We ran DFT-r2SCAN on sodium gallate in I4̄2d, no. 122 (-1% (100) biaxial strain) and found that its static dielectric constant is 7.1.
We ran DFT-PBEsol on Co₃Cs₂KSe₆ in C2/m, no. 12 (-2.4% (100) biaxial strain) and found that its lowest optical phonon frequency at Γ (imaginary shown as negative) is 56.19 cm-1.
When PdPtS₈Sn₂ in P1̄, no. 2 (+1.2% (100) biaxial strain) is calculated with rVV10 (remark: without LO-TO splitting), the highest optical phonon frequency at Γ is 313 cm-1.
When Nb2MoPt in Fm-3m is calculated with TM, the N(E) within ~0.2 eV of EF is 1.243 states/eV per atom and the mean Fermi speed is 3.234 10⁵ m/s.
When Br₄KRb₂Tl in P2/m, no. 10 is calculated with DFT-HSE06, the Br-site bond length averaged over the 6 nearest neighbours is 3.423 Å.
We ran OFR2 on AlGa₃Sr in I4mm, no. 107 and found that its heat of formation is -0.41 eV atom⁻¹.
We ran MS-B86bl on Cd₂MgTe₄Zn in I4̄, no. 82 and found that its CBM effective mass is 0.11 m_e.
We ran DFT (LDA) on MoRu in P4/nmm and found that its N(E) within ~0.2 eV of EF is 1.097 states/eV per atom and its mean Fermi speed is 3.375 10⁵ m/s.